- CuPt-ordered In0.5Ga0.5As in R3m, (11-20) surface, t_film = 6.3 Å: PBE surface energy γ 0.50 J/m^2
- tetragonal ZrOS in P4/nmm, (101) surface, 9.3 Å film: PBEsol surface energy γ 1.50 J/m^2
- La3ScGe3 in P-6m2, (11-20) surface, t_film = 4.7 Å: PET-OMAD-S (machine-learned potential) surface energy γ 0.81 J/m^2
- AuCuSn2 in P-3m1, (10-10) surface, t_film = 14.9 Å: SevenNet-0 (machine-learned potential) surface energy γ 0.39 J/m^2
- ordered Mg0.5Zn0.5Te in Pmn2_1, (100) surface, t_film = 8.9 Å: PW91 surface energy γ 0.27 J/m^2
- ordered Na0.5Li0.5O2 in P2/m, (110) surface, t_film = 5.1 Å: MACE-MPA-0 (machine-learned potential) surface energy γ 0.18 J/m^2
- Nb2MoCN2 in P-6m2, (11-20) surface, t_film = 5.9 Å: rev-vdW-DF2 (remark: doubtful: it includes the strain energy of another functional's geometry) surface energy γ 2.99 J/m^2
- Ga2AlAsSb2 in Imm2, (100) surface, t_film = 4.3 Å: PET-MAD-S 1.6 (machine-learned potential) surface energy γ 0.54 J/m^2
- Co2GaAs in P21, (100) surface, 9.3 Å film: LDA (remark: doubtful: it includes the strain energy of another functional's geometry) surface energy γ 2.11 J/m^2
- thortveitite (scandium pyrosilicate) in C2/m, (110) surface, t_film = 15.2 Å: PBEsol surface energy γ 0.97 J/m^2
- In2GaSb3 in Imm2, (010) surface, 13.5 Å film: PET-MAD-S 1.6 (machine-learned potential) surface energy γ 0.48 J/m^2
- PbSiC2 in R3m, (11-20) surface, 6.8 Å film: PBEsol surface energy γ 0.52 J/m^2